Within ωB97X-D3(BJ), the reactant adduct in the vapor-phase protolysis step Nb(CH3O)5 + N2H4 → Nb(NH2NH)(CH3O)4 + CH3OH (in the singlet electronic state) is found to have a H-O distance (bond that the reaction forms) of 2.02 Å and a H-O Mayer bond order (bond that the reaction forms) of 0.03.